Simulation summary

We ran LDA on hexagonal GaScMg(10-10) surface (space group P-62m) (6.0 Å thin film) and found that its average DOS within approximately ±0.2 eV of the Fermi level is 1.034 states/eV per atom.
We ran rev-vdW-DF2 on a neutral Ta vacancy defect in rhombohedral TaSe2H (space group R3m) (28-atom supercell) (remark: doubtful) and found that its computed maximum gap around the Fermi energy is 1.215 eV.